Task: estimate the rev-vdW-DF2//r2SCAN+rVV10 result for the etch reaction SrF2(s) + CH3COOH(g) → SrF(CH3COO)(g) + HF(g) of bulk SrF2 [Fm-3m] (remark: only r2SCAN+rVV10 has a lab check's verdict).
Answer: overall reaction energy per atom removed 3.88 eV

Q: What does DD-PBE0 on HSE06 geometries give for La on Hf's site next to W on Hf's site in monoclinic HfO2 [P21/c] (charge -2, spin 3/2, about C1 symmetry, nucleus: Hf with 7 O at 2.04 to 2.23 Å, 3.35 Å from the atom with the most spin)?
A: The net spin on the atom (in its Voronoi cell) is 0.007 electrons.

Q: What does harmonic transition-state theory on optB88-vdW//rev-vdW-DF2 give for decomposition of adsorbed SiH(CH3)3 to adsorbed SiH(CH3)2 and adsorbed CH3 on Ru(0001) with 9.8 preadsorbed O atoms per nm² (1.02 nm² cell) (remark: the same calculation in rev-vdW-DF2 missed its lab check on clean surfaces' barriers; the barrier may be too high, as the path starts above the reactants' lowest state; the layer rearranges into a higher form than its reference, and a lower one may exist; any barrier to entering the layer is left out; DFT didn't follow the whole path; may be too fast, as any rise to the separated fragments isn't counted)?
A: The log10 of the reaction probability per collision from the gas (300 °C, if the layer doesn't block it) is -7.8.

Task: estimate the G0W0@ωB97X-D3(BJ)//ωB97X-D3(BJ) result for gaseous GeH3(iPr) (name: isopropylgermane) (remark: not checked against measurements).
Answer: binding energy of occupied level 11 (counted from the highest, with levels of like energy grouped) 22.5 eV and binding energy of occupied level 12 (counted from the highest, with levels of like energy grouped) 24.9 eV

Q: What does DFT (r2SCAN) give for SnO2 [P42/mnm, tetragonal] (rutile-type structure, in shear on (001) along [010], other stresses relaxed)?
A: The lowest phonon frequency (over a small supercell's wavevectors without the translations, negative if imaginary, at 35% shear strain) is 2.43 THz.

Task: estimate the PBEsol on HSE06 geometries result for the Hf–vacancy complex (Hf_Al–V_Al) in wurtzite AlN (charge 0, spin 1, about Cs symmetry, nucleus: Al with 4 N at 1.87 to 1.89 Å, 1.89 Å from the atom with the most spin, mean of 2 alike) (remark: the isotropic part lacks core polarization).
Answer: isotropic ²⁷Al hyperfine coupling a -10.8 MHz and axial ²⁷Al hyperfine coupling b (A∥ = a + 2b) 0.55 MHz

Task: estimate the HSE06 ΔSCF on r2SCAN+rVV10 geometries result for a Br atom (bonded to Zn of the surface; accepting an H bond from S) of reacted HBr (split into Br (on Zn) and H (on S)) on bare zinc-blende ZnS(110) (coverage 0.82 per nm²) (remark: not checked against measurements; other products may be lower).
Answer: core-level Br 3d5/2 binding-energy shift (relative to Br bonded to H in gaseous HBr) -3.79 eV

Task: estimate the DFT (r2SCAN) result for Be on the Zr site in ordered Hf0.5Zr0.5O2 [P21, monoclinic] (an ordered alloy).
Answer: unpaired electrons (charge +3) 1, unpaired electrons (charge +2) 0.0, unpaired electrons (charge 0) 0.0, unpaired electrons (charge -1) 1 and unpaired electrons (charge -2) 0.0